DFT results

We ran DFT-r2SCAN on Zn impurity at the Σ7 (321)[-111] symmetric tilt grain boundary of face-centered cubic Rh (solute on the roomiest Rh site, 0.81 nm² of boundary per solute atom) (remark: this method missed its lab check) and found that its impurity segregation energy with respect to the substitutional position in bulk Rh (negative = attractive) is -0.05 eV.